Computed values

formula	space group	system	theory	remark	electron effective mass m* [m₀]
rhombohedral CdMg3STe3	R3m	-	TM	-	0.21
Sc2LiCuO4	R-3m	1 + 1 superlattice	PBEsol	doubtful	0.95
rhombohedral Pt2Ti2GeSi	R3m	-	LDA	-	0.52
Zn2HgSe2Te	Cm	-	HSE06	-	0.06
MgZn2S2Te	Imm2	-	r2SCAN	-	0.20
Li2PbGeCl6	R3	-	PBEsol	-	1.17
tetragonal SrCs2H4	I4/mmm	-	r2SCAN	-	0.72
cubic Sr2H3F	Pn-3m	-	r2SCAN	-	0.55
trigonal Mg5CdS5Se	P3m1	-	HSEsol	-	0.26
monoclinic GeHfO3	P21/m	-	PBEsol	doubtful	0.83
monoclinic HgCu2SiS4	Pc	-	r2SCAN+rVV10	-	0.19
rhombohedral Ga4B3P7	R3m	-	HSE06	-	0.31
rhombohedral Zn3BeSTe3	R3m	-	r2SCAN+D3(BJ)-ATM	-	0.26
tetragonal NiLiBr4	I-4	-	r2SCAN	not the ground state; doubtful	2.76
rhombohedral InLuB2O6	R-3	-	r2SCAN+D3(BJ)-ATM	-	0.55
rhombohedral ThLiNTe	R-3m	-	WC	-	0.44
trigonal ThNa2P2	P-3m1	-	r2SCAN	-	0.66
In2ScAlO6	R-3	-	r2SCAN	-	0.35
tetragonal ZrIn2MgN4	I-42m	-	TM	-	0.32
monoclinic Zn2Cd3Se3STe	Cm	-	r2SCAN	-	0.11
tetragonal AlGa2YN4	I-4	-	HSE06	-	0.26
tetragonal Lu2Ba3Se6	I4/mmm	-	r2SCAN	-	0.84
orthorhombic GaAl3PAsSb2	Amm2	-	PBEsol	doubtful: the gap is so narrow that the bands may be inverted	0.09
LuOH	R-3m	-	HSE06	-	0.70